rev-vdW-DF2//r2SCAN+rVV10 run on butanal adsorbed on amorphous SiO2 with 2.1 OSiMe3 and 2.1 OH per nm², coverage 0.69 per nm², reacted: C5H11O (with CH3 from the surface, on Si) (remark: not checked against measurements; one small patch, and a learned potential made the glass; the surface is metastable, as it has a lower form; other products may be lower) finished: adsorption energy of the reacted state relative to the gas-phase molecule (negative if exothermic) = -1.75 eV
r2SCAN+rVV10 run on acetylacetone (enol) adsorbed on bare Si(100), with buckled dimers (p(2×2)), coverage 0.85 per nm², reacted: split into C5H7O (on Si) and OH (on Si), 1 C-O bond opened (remark: this method missed its lab check; other products may be lower) finished: adsorption energy of the reacted state relative to the gas-phase molecule (negative if exothermic) = -3.58 eV